{"formula": "Sn on Ga's site with added H near the interface of amorphous SiO₂ on amorphous InGaZnO₄ (model 2)", "case": "6.3 angstroms inside the InGaZnO₄ (amorphous) from interface 1", "xc": "r2SCAN", "remark": "one site in one model; not checked against measurements", "binding energy (positive if bound) relative to interstitial H 5.0 Å into the amorphous InGaZnO4 (Fermi level at the VBM of amorphous InGaZnO4) [eV]": 0.52, "binding energy (positive if bound) relative to interstitial H 5.0 Å into the amorphous InGaZnO4 (Fermi level at the CBM of amorphous InGaZnO4) [eV]": 0.52}